Simulation summary

O vacancy decorated with 2 H atoms near the amorphous Al$_{2}$O$_{3}$/amorphous InGaZnO$_{4}$ interface, 2.0 Å into the amorphous Al2O3 from interface 1; HSE (remark: one site in one model; a lower structure may be missing; the passivant doesn't stay bonded at the defect; includes a wider rearrangement of the stack; an unsure charge correction; its depth differs with its charge; not checked against measurements); binding energy (positive if bound) relative to 2 free H atoms (Fermi level at the VBM of amorphous InGaZnO4) 10.33 eV; binding energy (positive if bound) relative to 2 free H atoms (Fermi level at mid-gap of amorphous InGaZnO4) 7.71 eV; binding energy (positive if bound) relative to 2 free H atoms (Fermi level at the CBM of amorphous InGaZnO4) 5.08 eV
O vacancy decorated with 2 H atoms near the amorphous HfO$_{2}$/amorphous In$_{2}$O$_{3}$ interface, 1.3 Å into the amorphous In2O3 from interface 1; HISS (remark: one site in one model; a nearby site is lower; a lower state of another sort isn't counted; a lower structure may be missing; not checked against measurements); binding energy (positive if bound) relative to 2 free H atoms (charge +2 before and after) 4.64 eV
O-vacancy defect with 2 added H near the interface of amorphous SiO$_{2}$ on amorphous InGaZnO$_{4}$, model 2, 5.7 Å into the amorphous SiO2 from interface 1; HISS (remark: one site in one model; the passivant doesn't stay bonded at the defect; includes a wider rearrangement of the stack; its depth differs with its charge; not checked against measurements); binding energy (positive if bound) relative to 2 free H atoms (Fermi level at the VBM of amorphous InGaZnO4) 9.54 eV; binding energy (positive if bound) relative to 2 free H atoms (Fermi level at mid-gap of amorphous InGaZnO4) 5.98 eV
Si vacancy with added 2 H near the interface of SiO2 on 4H-SiC(11-20), 2.3 Å into the 4H-SiC from interface 1; r²SCAN (remark: one site in one model; not checked against measurements); binding energy (positive if bound) relative to 2 free H atoms (charge -2 before and after) 8.32 eV; binding energy (positive if bound) relative to 2 free H atoms (Fermi level at the CBM of 4H-SiC) 8.32 eV
O vacancy plus 2 extra H atoms near the interface between (001)-oriented bixbyite In$_{2}$O$_{3}$ and an amorphous Al$_{2}$O$_{3}$ overlayer, 4.7 Å into the bixbyite In2O3 from interface 1; r²SCAN (remark: one site in one model; not checked against measurements); binding energy (positive if bound) relative to 2 free H atoms (charge +2 before and after) 5.21 eV; binding energy (positive if bound) relative to 2 free H atoms (Fermi level at the CBM of bixbyite In2O3) 5.21 eV
Si vacancy with added 2 H near the interface of Si3N4 on Si(001), 3.8 Å into the Si from interface 1; r²SCAN (remark: one site in one model; the defect moves or rebonds away from this site; includes a wider rearrangement of the stack; the carrier is trapped on other atoms nearby; not checked against measurements); binding energy (positive if bound) relative to 2 free H atoms (charge -1 before and after) 5.54 eV; binding energy (positive if bound) relative to 2 free H atoms (Fermi level at mid-gap of Si) 5.73 eV
O vacancy decorated with 2 H atoms near the amorphous HfO$_{2}$/amorphous InGa$_{3}$Zn$_{2}$O$_{8}$ interface, 5.8 Å into the amorphous HfO2 from interface 1; HISS (remark: one site in one model; a lower structure may be missing; the passivant doesn't stay bonded at the defect; not checked against measurements); binding energy (positive if bound) relative to 2 free H atoms (Fermi level at the VBM of amorphous InGa3Zn2O8) 12.29 eV; binding energy (positive if bound) relative to 2 free H atoms (Fermi level at mid-gap of amorphous InGa3Zn2O8) 8.48 eV
O vacancy with added 2 H near the interface of orthorhombic Hf0.5Zr0.5O2(100) on amorphous SiO2, 0.7 Å into the orthorhombic Hf0.5Zr0.5O2 from interface 1; HISS (remark: one site in one model; not checked against measurements); binding energy (positive if bound) relative to 2 free H atoms (charge +2 before and after) 5.29 eV; binding energy (positive if bound) relative to 2 free H atoms (charge +1 before and after) 4.75 eV; binding energy (positive if bound) relative to 2 free H atoms (charge 0 before and after) 5.96 eV; binding energy (positive if bound) relative to 2 free H atoms (Fermi level at the CBM of orthorhombic Hf0.5Zr0.5O2) 5.96 eV